DFT results

## MoSi2 in I4/mmm, cleavage through a sheet of Ta on Mo sites in the (001) plane, C11b structure, 2.44 Ta per nm² or 1 per 4 primitive cells of the plane, neutral cell, cut between atomic planes 1.33 Å apart, with Si outermost on both sides, with Ta on the relaxed surface after cleaving
DFT (r2SCAN) results
WF (of the face with Ta): 4.35 eV

## Pt in No. 225, (7 -1 1) surface plane, unreconstructed, vicinal to (100)
DFT-PBEsol results
remark: not checked against measurements
WF: 5.74 eV

## Ni in Fm-3m, (5 -1 1) surface, unreconstructed, vicinal to (100)
r2SCAN+rVV10 on rescaled PBEsol geometries results
remark: not checked against measurements
WF: 4.79 eV

## TaP (001) in No. 109, NbAs-type structure, 17.1 Å slab, relaxed in the 1×1 cell, cut between atomic planes 1.90 Å apart, with Ta outermost on one side and P on the other
DFT (r2SCAN) results
remark: r2SCAN probably overstates the clean faces' magnetism; the clean faces are a reconstruction, which may need heat to form
WF (on the side cut with Ta outermost): 4.37 eV
WF (on the side cut with P outermost): 5.61 eV